Computed values

crystal & symmetry & functional & ΔE$_{f}$ [eV/atom] \\
\hline
tetragonal Y$_{2}$Zn$_{5}$Al$_{3}$ & P$\bar{4}$m2 & r²SCAN & -0.4 \\
monoclinic SrAgSnTe$_{3}$ & P2$_{1}$/m & r2SCAN+rVV10 & -0.7 \\
tetragonal Ca$_{5}$Sn$_{3}$F & I4/mcm & r²SCAN & -1.4 \\
trigonal Cu$_{10}$ZnAl$_{6}$ & P$\bar{3}$1m & r²SCAN & -0.1 \\